DFT results

crystal  symmetry  case  method  remark  result
cubic SrTiO3 (Pm-3m) with F on 2.08% of the O sites (1.0×10²¹ cm⁻³)  -  periodic array of neutral dopants, at the undoped r2SCAN lattice, no spin-orbit coupling  TASK on r2SCAN geometries  the same calculation in HSE06 missed its lab check; forms that distort the whole host were lower  rigid-band electron optical effective mass of the undoped host at equal carrier density 0.761 m_0; unscreened intraband plasma energy ħω_p of the dopant-free host with the Fermi level rigidly shifted to the same electron density 1.38 eV
Ga_Ru in a-Ru72B28  -  mean over sites  r2SCAN meta-GGA  not checked against measurements; a learned potential made the glass; some hops end in hardly any well; only 2 sites gave a value; sites were chosen for an easy hop of the host's atom  hopping barrier to a neighbouring vacant Ru site 0.56 eV
bulk ZnSe (F-43m) in which 1.56% of the zinc sites are occupied by sodium (impurity density 3.4×10²⁰ cm⁻³)  -  periodic array of neutral dopants, at the undoped r2SCAN lattice, no spin-orbit coupling  TASK on r2SCAN geometries  the same calculation in HSE06 missed its lab check  Burstein–Moss shift of the undoped host at the same hole concentration in the rigid-band approximation 0.172 eV; optical effective mass m*_opt (undoped host, rigid bands, same hole concentration) 0.680 m_0; bare plasma frequency ωp of the pristine host under rigid-band p-type doping to the same carrier density 0.834 eV
H-covered Ge(110)  -  reaction GaCH3(g) + H* → GaH(CH3)* (insertion in a surface bond) at a surface Ge atom, 1.36 nm² cell  RPBE//r2SCAN+rVV10  not checked against measurements  adsorption energy before reaction, E(adsorbed) − E(separated) 0.10 eV; overall reaction energy, from the separated reactants to the product -0.80 eV
interstitial hydrogen in amorphous indium gallium oxide (In:Ga = 2:1)  -  Fermi level at the conduction band minimum, against ½H2  HISS  a learned potential made the glass; the activation energy is too high, to judge by measurements  spread (σ) between samples of the lowest formation energy plus long-range migration barrier, charge +1 0.09 eV
gas-phase protolysis Rh(C2H4)2Cp + CH3SH → Rh(C2H4)2(CH3S) + CpH  -  -  ωB97X-D3(BJ)  -  molar reaction entropy ΔrS at T = 298 K and p = 1 bar 8.0 J/(mol K); zero-point vibrational energy contribution to the heat of reaction 0.5 kJ mol⁻¹
InGaZnO4 in a low-density amorphous state at 4.75 g/cm³  -  Zn atom (neighbours O at 1.93, 2.01 and 2.08 Å; H at 1.58 Å; nearest metal Zn at 3.07 Å; 1.58 Å from the defect) at two interstitial H from a split H2 (charge 0; as one H on metal and a hydroxyl; the metals nearest to either H are Zn at 1.6 Å, Ga at 2.5 Å, Zn at 2.5 Å, Ga at 3.2 Å and In at 3.7 Å)  r2SCAN meta-GGA  such values missed their lab check; a learned potential made the glass; the sign means little, as η is near 1  C_Q(⁶⁷Zn) 24.5 MHz; ηQ 0.90
amorphous ternary oxide containing indium and gallium in a mole ratio of 1 to 5  -  O atom (bonded to 2 In and 2 Ga; 3.56 Å from the defect) at interstitial H (charge +1; as a hydroxyl; nearest metals Ga at 2.3 Å, Ga at 2.5 Å, Ga at 2.7 Å, In at 2.9 Å and In at 3.1 Å)  HSE06 on r2SCAN geometries  such values missed their lab check; a learned potential made the glass  nuclear quadrupole coupling constant C_Q of ¹⁷O 2.82 MHz
OH-terminated amorphous SiO2 (4.1 OH nm⁻²)  -  band of the O-H stretch of hydrogen-bonded OH bonded to Si (one mode per cell) at the reacting site before the step O-H* + O-HfI3* → (O)2HfI2* + HI (earlier: HfI4 binds at O-H and loses I as HI), 1.5 nm² cell  r2SCAN+rVV10  such values missed their lab check in r2SCAN+rVV10; one small patch, and a learned potential made the glass  harmonic normal-mode frequency 3540 cm⁻¹; harmonic freq. (deuterated, H → D) 2583 cm⁻¹
amorphous ternary oxide containing gallium and zinc in a mole ratio of 1 to 5  -  Ga atom (bonded to 4 O; 2.46 Å from the defect) at interstitial H (charge +1; as a hydroxyl; nearest metals Zn at 2.4 Å, Ga at 2.5 Å, Zn at 2.6 Å, Ga at 2.6 Å and Zn at 2.8 Å)  HSE06 on r2SCAN geometries  such values missed their lab check; a learned potential made the glass  ⁷¹Ga quadrupole coupling constant (C_Q) 15.8 MHz
reaction in water in which H2SO5 oxidizes the Si–C bond of Si(OSiH3)(OH)2-CH3 (a molecular model of an organosilicate low-k material)  -  3 further explicit waters, etchant at 1 mol/L, its parts already together, multistep oxidation  r2SCAN-D4/SMD//B3LYP-D4  this method missed its lab check; the change with temperature is unreliable  common logarithm of the transition-state theory (TST) rate per bond per second with 1 molar pre-associated etchant at 80 °C -2.7; common logarithm of the transition-state theory (TST) rate per bond per second with 1 molar pre-associated etchant at 130 °C -2.0
hydroxylated α-Al2O3(0001), with 5.1 terminal OH and 5.1 bridging OH per nm²  -  etch step *Al + *OH + HI(g) → *Al-I + H2O(g) (HI turning OH into H2O), 1.37 nm² cell  r2SCAN+rVV10  not checked against measurements; a higher saddle may lie on the way; the saddle covers only a later part of the step; the saddle may be that of another motion  forward barrier from the starting geometry of the path 0.02 eV; transition-state energy relative to the separated reactants -0.84 eV; overall reaction barrier, taken as the greatest climb from any state to a later one on the energy profile including desorption 0.84 eV
atomic O on the N-terminated ε-TaN(10-11) surface  -  1.2 O atoms/nm², most stable site  r2SCAN+rVV10 on rescaled rev-vdW-DF2 geometries  the same calculation in rev-vdW-DF2 missed its lab check on pure metals  oxygen chemisorption energy (gas reference: H2O minus H2, exothermic negative) -2.43 eV
one Ag adatom on the Mo(110) surface biaxially compressed by 1.5%  -  -  r2SCAN+rVV10  not checked against measurements  ΔE_hop, easy direction 0.181 eV
orthorhombic IrSi  Pnma  vacancy-assisted iron migration, on Ir's site, paired with a vacancy of Ir, axes b < a < c  r2SCAN meta-GGA  not checked against measurements  vacancy–solute binding energy, positive for attraction 0.03 eV
cubic Sc2O3  -  cobalt substituting for scandium (Co_Sc), on the 8a site with 6 O neighbours at a mean 2.12 Å  DD-RSH-CAM  less sure for a partly filled d or f shell; the carriers may be the host's own; a charge may not be stable; the host's gap may be too wide; this method missed its lab check  (+4/+3) charge transition level above the VBM 1.04 eV; (+4/+3) charge transition level below the CBM 6.24 eV; (+3/+1) charge transition level above the VBM 1.15 eV; (+3/+1) charge transition level below the CBM 6.12 eV
In-Ga-Zn oxide (amorphous, 2:1:3 metal atomic ratio)  -  O atom (bonded to 1 In, 1 Ga and 1 Zn; 3.40 Å from the defect) at interstitial H (charge +1; as a hydroxyl; nearest metals In at 2.6 Å, Ga at 2.6 Å, In at 2.7 Å, In at 3.1 Å and In at 3.2 Å)  r2SCAN meta-GGA  such values missed their lab check; a learned potential made the glass; includes a lasting rearrangement of the glass  nuclear quadrupole coupling constant C_Q of ¹⁷O 5.27 MHz; ηQ 0.29
Ge–Si bond oxidation by peracetic acid in water (Ge(OH)F2–SiH3 cluster model of SiGe)  -  3 further explicit waters, etchant at 1 mol/L, multistep oxidation  r2SCAN-D4/SMD//B3LYP-D4  this method missed its lab check; no saddle was found, so a constrained structure stands in for it  Gibbs energy of the first transition state relative to the separated reactants (Si-O forms, Ge-Si breaks and 2 H transfers, 25 °C) 32.5 kJ/mol
3C-SiC  F-43m  gold substituting for silicon (Au_Si), net spin 2 μB at charge +1 and 3 μB at charge 0  HSE06 hybrid DFT  -  (+1/0) charge transition level above the VBM 0.55 eV; (+1/0) charge transition level below the CBM 1.67 eV
fluorinated (001) surface of monoclinic HfO2 with a bridging F coverage of 7.6 nm⁻²  -  Ge atom (bonded to 4 H) of intact adsorbed GeH4, coverage 0.95 per nm²  PBEsol ΔSCF on r2SCAN+rVV10 geometries  its lab check passed, but had no case like this; one of several forms of this termination; the surface is metastable, as it has a lower form; a 3p hole stands in for the 3d one  Ge 3d5/2 binding energy (referenced to the vacuum level of the adsorbate-free surface, calibrated to one measured line) 36.51 eV
In-Ga-Zn oxide (amorphous, 2:3:1 metal atomic ratio)  -  O atom (bonded to 2 In, 1 Ga and 1 Zn at 1.91 to 2.26 Å), defect-free, quenched sample 5  r2SCAN with semicore states  such values missed their lab check; a learned potential made the glass  nuclear quadrupole coupling constant C_Q of ¹⁷O -2.63 MHz
tantalum (110) surface, bare before adsorption, with 1.1 × 10¹⁴ Cl atoms/cm² adsorbed  -  0.92 nm² cell  rev-vdW-DF2//r2SCAN+rVV10  r2SCAN+rVV10 missed its lab check on level shifts  vacuum level relative to the Fermi level 4.79 eV; ΔΦ relative to the unmodified surface -0.15 eV
β-Si3N4(0001) surface bearing 6.0 OH and 6.0 NH per nm², with 2.7 HF per nm² adsorbed  -  removal of one surface atom as NH3(g), 1.50 nm² cell  r2SCAN+rVV10  not checked against measurements; a rebuilt layer, which a real surface needn't reach; an upper bound; the starting surface has a lower form  energy required for removal at the least strongly held site found, any ligands being taken from the surface 0.61 eV
amorphous ternary oxide containing indium and gallium in a mole ratio of 1 to 1  -  H atom (neighbours Ga at 1.61 Å (which has 3 O), In at 2.26 Å (5 O); nearest O at 2.65 and 2.67 Å) at an O vacancy holding one H (charge +1; as H on metal; the missing O was bonded to 3 In and 1 Ga; nearest metals Ga at 1.9 Å, In at 2.3 Å, In at 2.6 Å, In at 2.7 Å and Ga at 3.6 Å)  LAK on r2SCAN geometries  such values missed their lab check, which had only other elements; a learned potential made the glass  ²H QCC (C_Q) 0.070 MHz; ηQ 0.16
Si0.5Ge0.5(100)-(2×1), with one Cl on each dimer atom  -  etch step Cl2(g) → Cl (held as an anion, near the surface but with no covalent bond to it) + Cl (on the site's neighbour Ge and the site's own Si), with the surface's Ge-Si (the named bond) parted (the first reaction of Cl2 near the Si-Ge dimer bond of (*Ge)2(*GeCl)SiCl), near the site: one Ge that starts bonded to Cl at 2.16, Si at 2.40, Si at 2.41 and Si at 2.46 Å, 1.22 nm² cell  HSE06-D3(BJ)//r2SCAN+rVV10 with a ωB97M-V cluster correction  r2SCAN+rVV10 missed its lab check on barriers; another bond may react more easily; one random arrangement of the alloy  ΔE‡ relative to the adsorbed reactants 0.93 eV; transition-state energy relative to the separated reactants 0.76 eV; reverse barrier height 0.50 eV; overall forward barrier (maximum energy rise between any two states in reaction order) 0.93 eV
monoclinic WO3  P21/c  barium substituting for tungsten (Ba_W)  r2SCAN meta-GGA  -  Bader charge of the Ba atom in charge state 0 1.66 e; Bader charge of the Ba atom in charge state -2 1.66 e; Bader charge of the Ba atom in charge state -4 1.63 e
m-ZrO2  -  silicon–oxygen defect pair (Si_Zr–O_i), charge -1, spin 1/2, about C1 symmetry, nucleus: O with 3 Zr at 2.01 to 2.16 Å and 1 O at 2.29 Å, 2.29 Å from the atom with the most spin  HSE06 hybrid DFT  this charge is never the stable one  ¹⁷O A-tensor eigenvalue of smallest magnitude -0.01 MHz; principal component of A(¹⁷O) with the second-largest magnitude -0.17 MHz; ¹⁷O HFC principal value Aii (greatest in magnitude) -14.4 MHz; A_iso^core(¹⁷O) 3.76 MHz
one Sc atom on free-standing monolayer 1T-PtSe2 with two Se vacancies, one in each face and as close as they can be  -  -  RPBE on r2SCAN+rVV10 geometries  the same calculation in r2SCAN+rVV10 missed its lab check; may not be converged  transition-state energy for penetration relative to the free atom -5.12 eV; relative energy of the pass-through transition state (zero: adatom on pristine sheet) -1.57 eV
exit-channel complex of the protolysis Ni(CH2CHCH2)2(g) + PH3(g) → Ni(CH2CHCH2)(PH2)(g) + CH3CHCH2(g)  -  singlet  r2SCAN-D4//ωB97X-D3(BJ)  not checked against measurements  relative enthalpy at 298 K (vs. separated reactants) -58.3 kJ mol⁻¹
In-Ga-Zn oxide (amorphous, 1:1:4 metal atomic ratio)  -  O atom (neighbours Zn at 1.94 Å (which has 4 O), Zn at 2.02 Å (4 O), Zn at 2.13 Å (3 O), In at 2.15 Å (5 O); 2.59 Å from the defect) at an O vacancy (charge 0; the missing O was bonded to 1 In and 3 Zn; nearest metals Zn at 1.5 Å, Zn at 1.6 Å, Zn at 1.6 Å, In at 2.4 Å and Zn at 3.6 Å), 1 eV broadening, energy scale calibrated to ZnO's measured peak  LAK with a full core hole on r2SCAN geometries  such values missed their lab check; a learned potential made the glass  leading-edge position of the O K-edge XAS at σ_abs = 0.25 Mb 531.75 eV; O K-edge absorption centroid position in the 528–548 eV window 538.40 eV; E_peak (O K-edge XAS, peak 1 of 2) 534.3 eV; photon energy of O K-edge absorption peak 2 of 2 542.3 eV
Ru  P63/mmc  in shear on (0001) along [2-1-10], other stresses relaxed  RPBE  -  true (Cauchy) shear stress when sheared by 1.4% 2.50 GPa; true (Cauchy) shear stress when sheared by 3.5% 6.15 GPa; true (Cauchy) shear stress when sheared by 7% 11.6 GPa
amorphous In-Zn oxide (In:Zn = 2:1)  -  O atom (bonded to 2 In and 2 Zn; 3.12 Å from the defect) at interstitial H (charge -1; as H on metal; nearest metals Zn at 1.7 Å, In at 2.1 Å, In at 2.2 Å, In at 3.0 Å and In at 3.0 Å)  r2SCAN meta-GGA  such values missed their lab check; a learned potential made the glass; usually not the lowest form at this charge  nuclear quadrupole coupling constant C_Q of ¹⁷O -3.13 MHz; ηQ 0.41